Computed values

Crystal  Space group  Theory  Calculated direct band gap [eV]
HfSi2GeO8  P-1  GW (G0W0 from PBE)  4.974